Sn2Zn3Pt3 (Pm); SevenNet-0 (machine-learned potential); incompressibility: 78 GPa
Pb3La5Br (P63/mcm); PET-OMat-S (machine-learned potential); incompressibility: 47 GPa
CrWO6 (P4/nmm); PET-MAD-S 1.6 (machine-learned potential); incompressibility: 58 GPa
FePd2Co2 (R3m); PET-OMat-S (machine-learned potential); incompressibility: 175 GPa
InAl3Sb2As2 (Amm2); r2SCAN+D3(BJ); incompressibility: 63 GPa
ordered Cd0.25Hg0.25Zn0.5S (P3m1); Stillinger-Weber (force field); incompressibility: 83 GPa
ordered CuIn0.5Al0.5O2 (P-3m1); PBE+U+D3(BJ); incompressibility: 138 GPa
2H-Au; DFT (PBE); incompressibility: 136 GPa [observed: Au (fcc, Fm-3m): bulk modulus 166 GPa]
Ca2SbF (P4/mmm); RPBE; incompressibility: 46 GPa
NbAlPb2O6 (P4/mmm); DFT (LDA); incompressibility: 199 GPa
InBN2 (P-4m2); PET-OMat-S (machine-learned potential); incompressibility: 199 GPa
BaSrNb2O6 (P4/mmm); DFT (PBE); incompressibility: 172 GPa
Zr2NbO6 (P-3m1); MACE-MPA-0 (machine-learned potential); incompressibility: 249 GPa
ScAlP2 (R3m); PET-OMat-S (machine-learned potential); incompressibility: 67 GPa
ScCuSi2O6 (C2/c); MACE-MPA-0 (machine-learned potential); incompressibility: 39 GPa
GaCuSi (P-43m); PET-OMat-S (machine-learned potential); incompressibility: 85 GPa
cubic ZrN; DFT (PBE); incompressibility: 250 GPa [observed: bulk modulus 248 GPa]
ordered In0.75Al0.25N (P3m1); GFN1-xTB (tight binding); incompressibility: 80 GPa
tetragonal TlSe (I4/mcm); DFT (PBE); incompressibility: 21 GPa [observed: bulk modulus 26.8 GPa (TlSe type (TlSe I), polycrystal, 298 K, high-pressure X-ray diffraction)]
Ge11Sn (P3m1); MACE-MPA-0 (machine-learned potential); incompressibility: 69 GPa
HgInO (P4/mmm); SevenNet-l3i5 (machine-learned potential) (remark: doubtful: it relaxed to a cell whose proportions differ from the given one's by over 8%); incompressibility: 84 GPa
PtNbSi (F-43m); DFT (PBEsol); incompressibility: 194 GPa
cubic NiO; DFT (PBE) (remark: not the ground state); incompressibility: 183 GPa [observed: bulk modulus 205 GPa]
InP (P-6m2); GFN1-xTB (tight binding); incompressibility: 88 GPa [observed: InP (zincblende, F-43m): bulk modulus 72.3 GPa (300 K, derived from measured elastic stiffnesses)]